First-principles data

According to r2SCAN, the (101) surface of TbNi2B2C (I4/mmm, no. 139) (top layer half a layer of Tb, then Ni) has a surface energy σ of 2.14 J m-2.
At the r2SCAN level, the (100) surface of body-centered cubic Ba (top layer half a layer of Ba, then Ba) shows a surface energy σ of 0.44 J m-2.
According to r2SCAN, the (100) surface of Ta5Ge3 (I4/mcm, no. 140) (top layer Ta, then Ge) has a surface energy σ of 2.42 J m-2.
According to r2SCAN+rVV10, the (010) surface of Cs3Au2Br11 (P21/c, no. 14) (top layer Br, then Cs) has a surface energy σ of 0.30 J m-2.